| Compound | System | Theory | Remark | Result |
|---|---|---|---|---|
| a-In–Ga–Zn–O with cation ratio In:Ga:Zn = 1:1:2 | O atom (bonded to 1 Ga and 3 Zn; 2.78 Å from the defect) at interstitial H (charge -1; as H on metal; nearest metals Zn at 1.8 Å, Zn at 1.8 Å, Zn at 2.5 Å, Zn at 2.7 Å and In at 3.0 Å) | DFT (r2SCAN) | such values missed their lab check; a learned potential made the glass; usually not the lowest form at this charge | quadrupole coupling C_Q of ¹⁷O -2.73 MHz; field-gradient asymmetry η 0.05 |
| a-In–Ga–Zn–O with cation ratio In:Ga:Zn = 10:1:1 | O atom (bonded to 2 In, 1 Ga and 1 Zn; 3.29 Å from the defect) at an O vacancy holding one H (charge +1; as H on metal; the missing O was bonded to 3 In and 1 Ga; nearest metals Ga at 1.8 Å, In at 2.2 Å, In at 2.5 Å, In at 2.8 Å and In at 3.6 Å) | LAK on r²SCAN geometries | such values missed their lab check; a learned potential made the glass; the structure isn't a minimum in HSE06 | quadrupole coupling C_Q of ¹⁷O 1.61 MHz |
| a-In–Ga–Zn–O with cation ratio In:Ga:Zn = 1:2:1 | O atom (bonded to 1 In and 2 Ga; 3.23 Å from the defect) at interstitial H (charge +1; as a hydroxyl; nearest metals Zn at 2.4 Å, Ga at 2.5 Å, In at 2.7 Å, Zn at 2.8 Å and Zn at 2.9 Å) | DFT (r2SCAN) | such values missed their lab check; a learned potential made the glass | quadrupole coupling C_Q of ¹⁷O 4.83 MHz; field-gradient asymmetry η 0.49 |
| amorphous In-Zn mixed oxide with a molar In-to-Zn ratio of 1:5 | O atom (bonded to 1 In and 3 Zn; 3.39 Å from the defect) at an O vacancy holding two H (charge 0; as two H on metals; the missing O was bonded to 2 In and 2 Zn; nearest metals Zn at 2.1 Å, Zn at 2.1 Å, In at 2.2 Å, In at 2.8 Å and Zn at 3.2 Å) | HSE06 on r²SCAN geometries | such values missed their lab check; a learned potential made the glass | quadrupole coupling C_Q of ¹⁷O -2.56 MHz |